Calculated properties

When monoclinic FeGa₂GeO₆ (space group No. 15) is calculated with r2SCAN+U, the elastic constant C46 is 14.7 GPa.

When monoclinic CoPtGe₂ (space group No. 11) is calculated with r2SCAN, the elastic constant C46 is -16.8 GPa.